When Mg₂Hg₄SSe₅ in P3m1, #156 (under biaxial strain of -3% in the (0001) plane) is calculated with HSE, the calculated smallest direct gap is 0.392 eV.
We ran GGA-PBEsol on Hg₃Cd₅S₇Se in P3m1, #156 (in the Hg₃Zn₅S₇Se lattice) and found that its calculated smallest direct gap is 0.204 eV.